First-principles data

r²SCAN+rVV10 predicts that In1 La1 Sb1 (P4/nmm) has a volume of 32.1 Å³/atom. optB86b-vdW gives P2 S32 Se31 Si31 (P1) a formation energy of -0.49 eV/atom. DFT (r2SCAN) gives the (110) face of MgSb$_2$O$_6$ (magnesium antimonate) (P4$_2$/mnm) an ionization energy of 7.68 eV. DFT (r2SCAN) gives the (111) surface of epsilon-FeSi (P213) a surface energy of 2.20 J/m2. DFT (r2SCAN) predicts that the (101) surface of Ir2GeSi (Pmn21) (slab: large) has an adsorption energy of H2O by r2SCAN of -0.67 eV, an adsorption energy of NH3 by r2SCAN of -1.15 eV and an adsorption energy of H2O less that of NH3 by r2SCAN of 0.48 eV. DFT (r2SCAN) gives Ca1 F5 La1 O1 Pb1(01-12) surface (P3m1) a surface energy of 0.47 J/m2. r²SCAN+rVV10 gives Cd8 Cu16 Mo1 Se8 Sn7 Te24 (Cm) (remark: the magnetic order is undecided) a net magnetic moment of 0.03 μB/atom. r²SCAN+rVV10 predicts that Gd1 Hg7 Li1 S8 Se8 Zn7(101) surface (Cm) has a surface energy of 0.49 J/m2. DFT (r2SCAN) gives Co1 Ga2 Ir1 (P4/mmm) a volume of 13.1 Å³/atom. r²SCAN+rVV10 predicts that As1 Cd1 K1 (Pnma) has a bulk modulus of 42 GPa. r²SCAN+rVV10 predicts that AlAs (aluminum arsenide) (Pbam) has a net magnetic moment of 0.00 μB/atom. DFT (r2SCAN) predicts that the (20-21) surface of NbPd3 (P63/mmc) has a surface energy of 2.02 J/m2.